{"formula": "Ge hopping along Si⁰-Si²⁺-O at a Si(110)/SiO2 interface, model A (entry 12: Si-Si 2.35 Å, Si-O-Si 137°)", "xc": "HSE06 (VASP, on relaxed structures, arrangements: 3)", "energy change in the hop [eV]": -0.02}
{"formula": "Si diffusion step in model A of non-crystalline SiO2 (O-Si⁴⁺-O route around site 21, Si-O-Si bridges at 125° and 130°)", "xc": "PET-MAD (a learned potential)", "energy change in the hop [eV]": 0.160}